Computed values

With DFT-PBE, we obtain for orthorhombic ZrNiSi₂(100) surface (Pmn2₁) (film 7.7 angstroms in thickness) (remark: doubtful: it includes the strain energy of another functional's geometry) a surface formation energy of 1.3 J/m^2.
Calculations on tetragonal HfPdBi(110) surface (I4mm) (film 14.3 angstroms in thickness) with DFT-PBEsol (remark: doubtful: it includes the strain energy of another functional's geometry) yield a surface formation energy of 1.2 J/m^2.
With DFT-PBEsol, we obtain for layered hexagonal AlN(101̄0) surface (film 11.4 angstroms in thickness) a surface formation energy of 2.0 J/m^2.
Calculations on orthorhombic NiSi(010) surface (Pmmn) (film 9.8 angstroms in thickness) with PW91 (remark: doubtful: it includes the strain energy of another functional's geometry) yield a surface formation energy of 1.5 J/m^2.
With DFT-r2SCAN, we obtain for the (010) surface of BaPI (Cc) (10.2 Å film) (remark: doubtful: the cells may differ in a second way, such as a distortion that only some of them made, so their differences needn't come from the stated change) a surface formation energy of -0.4 J/m^2.
Calculations on tetragonal Ta₂Si(101) surface (I4/mcm) (film 5.8 angstroms in thickness) with DFT (LDA) yield a surface formation energy of 3.0 J/m^2.
With PBEsol+D3(BJ), we obtain for tetragonal GeS₂(110) surface (I4̄2d) (film 11.8 angstroms in thickness) (remark: doubtful: it includes the strain energy of another functional's geometry) a surface formation energy of 0.8 J/m^2.
With DFT (LDA), we obtain for the (001) surface of BaCO3 (Pnma) (8.9 Å film) a surface formation energy of 0.6 J/m^2.